Simulation summary

Task: estimate the r2SCAN on r2SCAN+rVV10 geometries result for a surface Ir atom (bonded to 9 Ir, and to W of the adsorbate; 0.1 Å above the adsorbate-free surface's top heavy atom) beside reacted WOCl4 (split into Cl3OW (on Ir) and Cl (on Ir)) on clean Ir(111) (θ = 0.98 nm⁻²) (remark: other products may be lower).
Answer: Bader charge of Ir (ground state) -0.29 e and Bader charge of Ir (with the core hole, counting its charge) -0.43 e